Computed values

PtRhRu6 [P-6m2, #187]
functional: DFT-PBEsol
softest optical mode frequency at q = 0 (negative if unstable): 119.7 cm-1

AsBiSe2Te [R-3m, #166]
functional: PET-OMat-S+D3(BJ) (machine-learned potential)
softest optical mode frequency at q = 0 (negative if unstable): 16.34 cm-1

Li3Mg [Pm-3m, #221]
functional: DFT (LDA)
softest optical mode frequency at q = 0 (negative if unstable): 239.4 cm-1

CaO6Rh2 [P-31m, #162]
functional: SevenNet-0 (machine-learned potential)
softest optical mode frequency at q = 0 (negative if unstable): 101.4 cm-1

Au3KS2 [R-3m, #166]
functional: vdW-DF-C09
softest optical mode frequency at q = 0 (negative if unstable): 75.72 cm-1

C6H8N2O2 [P21/c, #14]
functional: HSE06+D3(BJ)
softest optical mode frequency at q = 0 (negative if unstable): 41.55 cm-1

CoHf4Ni3Si4 [Pmm2, #25]
functional: PET-OMat-S (machine-learned potential)
softest optical mode frequency at q = 0 (negative if unstable): -43.62 cm-1

BaMn4O7 [P63/m, #176]
functional: DFT-PBEsol
remark: not the ground state
softest optical mode frequency at q = 0 (negative if unstable): 57.40 cm-1

C4H6I2N2Zn [Cmcm, #63], P = 0.5 GPa
functional: rVV10
softest optical mode frequency at q = 0 (negative if unstable): -182.8 cm-1

CuS3TiTl [P21/m, #11]
functional: PET-OMAD-S (machine-learned potential)
softest optical mode frequency at q = 0 (negative if unstable): 30.51 cm-1

BeSe3Te2Zn4 [Imm2, #44]
functional: SevenNet-l3i5 (machine-learned potential)
softest optical mode frequency at q = 0 (negative if unstable): 39.84 cm-1

Ni3O8Sr2 [C2/m, #12]
functional: PET-OMat-S+D3(BJ) (machine-learned potential)
softest optical mode frequency at q = 0 (negative if unstable): 135.6 cm-1